First-principles data

compound, space group, functional, remark, result, measured
CdIn₂GeN₄, #121, r2SCAN, -, lattice thermal conductivity along a at 300 K by the Boltzmann equation in r2SCAN 37.29 W/(m K); lattice thermal conductivity along b at 300 K by the Boltzmann equation in r2SCAN 37.29 W/(m K); lattice thermal conductivity along c at 300 K by the Boltzmann equation in r2SCAN 33.24 W/(m K); free path beyond which half of the heat is carried at 300 K by the Boltzmann equation in r2SCAN 248.6 nm; mean lattice thermal conductivity with one isotope of each element at 300 K by the Boltzmann equation in r2SCAN 37.86 W/(m K); share of the heat-carrying phonons' scattering that is by four-phonon collisions at 300 K by the Boltzmann equation in r2SCAN 5.4 %, -
LiLuTeS, #156, r2SCAN, -, lattice thermal conductivity along a at 300 K by the Boltzmann equation in r2SCAN 11.73 W/(m K); lattice thermal conductivity along b at 300 K by the Boltzmann equation in r2SCAN 11.73 W/(m K); lattice thermal conductivity along c at 300 K by the Boltzmann equation in r2SCAN 3.59 W/(m K); free path beyond which half of the heat is carried at 300 K by the Boltzmann equation in r2SCAN 62.9 nm; mean lattice thermal conductivity with one isotope of each element at 300 K by the Boltzmann equation in r2SCAN 9.17 W/(m K); share of the heat-carrying phonons' scattering that is by four-phonon collisions at 300 K by the Boltzmann equation in r2SCAN 14.6 %, -
MgBe₂Se₃, #9, r2SCAN, -, lattice thermal conductivity along a at 300 K by the Boltzmann equation in r2SCAN 20.05 W/(m K); lattice thermal conductivity along b at 300 K by the Boltzmann equation in r2SCAN 18.99 W/(m K); lattice thermal conductivity along c at 300 K by the Boltzmann equation in r2SCAN 19.33 W/(m K); free path beyond which half of the heat is carried at 300 K by the Boltzmann equation in r2SCAN 150.4 nm; mean lattice thermal conductivity with one isotope of each element at 300 K by the Boltzmann equation in r2SCAN 21.55 W/(m K); share of the heat-carrying phonons' scattering that is by four-phonon collisions at 300 K by the Boltzmann equation in r2SCAN 6.4 %, -
RaTa₈O₁₄, #55, r2SCAN, -, lattice thermal conductivity along a at 300 K by the Boltzmann equation in r2SCAN 7.86 W/(m K); lattice thermal conductivity along b at 300 K by the Boltzmann equation in r2SCAN 9.31 W/(m K); lattice thermal conductivity along c at 300 K by the Boltzmann equation in r2SCAN 10.87 W/(m K); free path beyond which half of the heat is carried at 300 K by the Boltzmann equation in r2SCAN 105.6 nm; mean lattice thermal conductivity with one isotope of each element at 300 K by the Boltzmann equation in r2SCAN 9.39 W/(m K); share of the heat-carrying phonons' scattering that is by four-phonon collisions at 300 K by the Boltzmann equation in r2SCAN 2.4 %, -
Zn₅Se₄S, #160, r2SCAN, -, lattice thermal conductivity along a at 300 K by the Boltzmann equation in r2SCAN 15.77 W/(m K); lattice thermal conductivity along b at 300 K by the Boltzmann equation in r2SCAN 15.77 W/(m K); lattice thermal conductivity along c at 300 K by the Boltzmann equation in r2SCAN 13.35 W/(m K); free path beyond which half of the heat is carried at 300 K by the Boltzmann equation in r2SCAN 220.0 nm; mean lattice thermal conductivity with one isotope of each element at 300 K by the Boltzmann equation in r2SCAN 15.59 W/(m K); share of the heat-carrying phonons' scattering that is by four-phonon collisions at 300 K by the Boltzmann equation in r2SCAN 13.0 %, -
BeSiAsP, #9, r2SCAN+rVV10, -, lattice thermal conductivity along a at 300 K by the Boltzmann equation in r2SCAN 77.49 W/(m K); lattice thermal conductivity along b at 300 K by the Boltzmann equation in r2SCAN 77.12 W/(m K); lattice thermal conductivity along c at 300 K by the Boltzmann equation in r2SCAN 82.63 W/(m K); free path beyond which half of the heat is carried at 300 K by the Boltzmann equation in r2SCAN 583.1 nm; mean lattice thermal conductivity with one isotope of each element at 300 K by the Boltzmann equation in r2SCAN 79.29 W/(m K); share of the heat-carrying phonons' scattering that is by four-phonon collisions at 300 K by the Boltzmann equation in r2SCAN 5.0 %, -
Cu₂BeGeTe₄, #82, r2SCAN, -, lattice thermal conductivity along a at 300 K by the Boltzmann equation in r2SCAN 12.02 W/(m K); lattice thermal conductivity along b at 300 K by the Boltzmann equation in r2SCAN 12.02 W/(m K); lattice thermal conductivity along c at 300 K by the Boltzmann equation in r2SCAN 10.91 W/(m K); free path beyond which half of the heat is carried at 300 K by the Boltzmann equation in r2SCAN 161.2 nm; mean lattice thermal conductivity with one isotope of each element at 300 K by the Boltzmann equation in r2SCAN 11.99 W/(m K); share of the heat-carrying phonons' scattering that is by four-phonon collisions at 300 K by the Boltzmann equation in r2SCAN 12.7 %, -
chalcopyrite lithium gallium telluride, -, r2SCAN, -, lattice thermal conductivity along a at 300 K by the Boltzmann equation in r2SCAN 5.77 W/(m K); lattice thermal conductivity along b at 300 K by the Boltzmann equation in r2SCAN 5.77 W/(m K); lattice thermal conductivity along c at 300 K by the Boltzmann equation in r2SCAN 8.14 W/(m K); free path beyond which half of the heat is carried at 300 K by the Boltzmann equation in r2SCAN 130.6 nm; mean lattice thermal conductivity with one isotope of each element at 300 K by the Boltzmann equation in r2SCAN 6.77 W/(m K); share of the heat-carrying phonons' scattering that is by four-phonon collisions at 300 K by the Boltzmann equation in r2SCAN 19.0 %, -
CaGd₂Te₄, #10, r2SCAN, without scattering by spins, lattice thermal conductivity along a at 300 K by the Boltzmann equation in r2SCAN 2.71 W/(m K); lattice thermal conductivity along b at 300 K by the Boltzmann equation in r2SCAN 3.51 W/(m K); lattice thermal conductivity along c at 300 K by the Boltzmann equation in r2SCAN 2.01 W/(m K); mean lattice thermal conductivity with one isotope of each element at 300 K by the Boltzmann equation in r2SCAN 2.69 W/(m K); lattice thermal conductivity in its best direction at 300 K by the Boltzmann equation in r2SCAN 3.51 W/(m K), -
SrGa2Sb2, P2/m, r2SCAN, -, lattice thermal conductivity along a at 300 K by the Boltzmann equation in r2SCAN 3.61 W/(m K); lattice thermal conductivity along b at 300 K by the Boltzmann equation in r2SCAN 4.46 W/(m K); lattice thermal conductivity along c at 300 K by the Boltzmann equation in r2SCAN 3.29 W/(m K); free path beyond which half of the heat is carried at 300 K by the Boltzmann equation in r2SCAN 29.7 nm; mean lattice thermal conductivity with one isotope of each element at 300 K by the Boltzmann equation in r2SCAN 3.84 W/(m K); share of the heat-carrying phonons' scattering that is by four-phonon collisions at 300 K by the Boltzmann equation in r2SCAN 6.9 %, -
HgCdO₂, #12, r2SCAN+rVV10, -, lattice thermal conductivity along a at 300 K by the Boltzmann equation in r2SCAN 7.26 W/(m K); lattice thermal conductivity along b at 300 K by the Boltzmann equation in r2SCAN 8.64 W/(m K); lattice thermal conductivity along c at 300 K by the Boltzmann equation in r2SCAN 10.91 W/(m K); free path beyond which half of the heat is carried at 300 K by the Boltzmann equation in r2SCAN 29.3 nm; mean lattice thermal conductivity with one isotope of each element at 300 K by the Boltzmann equation in r2SCAN 9.04 W/(m K); share of the heat-carrying phonons' scattering that is by four-phonon collisions at 300 K by the Boltzmann equation in r2SCAN 8.1 %, -
double perovskite Ca₂ScSbO₆, -, r2SCAN, -, lattice thermal conductivity along a at 300 K by the Boltzmann equation in r2SCAN 6.70 W/(m K); lattice thermal conductivity along b at 300 K by the Boltzmann equation in r2SCAN 6.79 W/(m K); lattice thermal conductivity along c at 300 K by the Boltzmann equation in r2SCAN 7.19 W/(m K); free path beyond which half of the heat is carried at 300 K by the Boltzmann equation in r2SCAN 43.9 nm; mean lattice thermal conductivity with one isotope of each element at 300 K by the Boltzmann equation in r2SCAN 6.99 W/(m K); share of the heat-carrying phonons' scattering that is by four-phonon collisions at 300 K by the Boltzmann equation in r2SCAN 8.8 %, -
MgZnTeSe, #160, r2SCAN+rVV10, -, lattice thermal conductivity along a at 300 K by the Boltzmann equation in r2SCAN 14.97 W/(m K); lattice thermal conductivity along b at 300 K by the Boltzmann equation in r2SCAN 14.97 W/(m K); lattice thermal conductivity along c at 300 K by the Boltzmann equation in r2SCAN 11.02 W/(m K); free path beyond which half of the heat is carried at 300 K by the Boltzmann equation in r2SCAN 116.6 nm; mean lattice thermal conductivity with one isotope of each element at 300 K by the Boltzmann equation in r2SCAN 14.30 W/(m K); share of the heat-carrying phonons' scattering that is by four-phonon collisions at 300 K by the Boltzmann equation in r2SCAN 15.6 %, -
antifluorite magnesium germanide, #225, r2SCAN, -, lattice thermal conductivity along a at 300 K by the Boltzmann equation in r2SCAN 10.11 W/(m K); lattice thermal conductivity along b at 300 K by the Boltzmann equation in r2SCAN 10.11 W/(m K); lattice thermal conductivity along c at 300 K by the Boltzmann equation in r2SCAN 10.11 W/(m K); free path beyond which half of the heat is carried at 300 K by the Boltzmann equation in r2SCAN 14.6 nm; mean lattice thermal conductivity with one isotope of each element at 300 K by the Boltzmann equation in r2SCAN 10.84 W/(m K); share of the heat-carrying phonons' scattering that is by four-phonon collisions at 300 K by the Boltzmann equation in r2SCAN 7.9 %, thermal conductivity = 6.28 W/(m K)
calcium metagermanate perovskite, #62, r2SCAN, -, lattice thermal conductivity along a at 300 K by the Boltzmann equation in r2SCAN 8.83 W/(m K); lattice thermal conductivity along b at 300 K by the Boltzmann equation in r2SCAN 9.25 W/(m K); lattice thermal conductivity along c at 300 K by the Boltzmann equation in r2SCAN 8.36 W/(m K); free path beyond which half of the heat is carried at 300 K by the Boltzmann equation in r2SCAN 31.4 nm; mean lattice thermal conductivity with one isotope of each element at 300 K by the Boltzmann equation in r2SCAN 8.91 W/(m K); share of the heat-carrying phonons' scattering that is by four-phonon collisions at 300 K by the Boltzmann equation in r2SCAN 6.9 %, -
Ba₂ZnSb₂, #72, r2SCAN+rVV10, -, lattice thermal conductivity along a at 300 K by the Boltzmann equation in r2SCAN 1.68 W/(m K); lattice thermal conductivity along b at 300 K by the Boltzmann equation in r2SCAN 1.36 W/(m K); lattice thermal conductivity along c at 300 K by the Boltzmann equation in r2SCAN 1.96 W/(m K); free path beyond which half of the heat is carried at 300 K by the Boltzmann equation in r2SCAN 22.6 nm; mean lattice thermal conductivity with one isotope of each element at 300 K by the Boltzmann equation in r2SCAN 1.67 W/(m K); share of the heat-carrying phonons' scattering that is by four-phonon collisions at 300 K by the Boltzmann equation in r2SCAN 5.9 %, -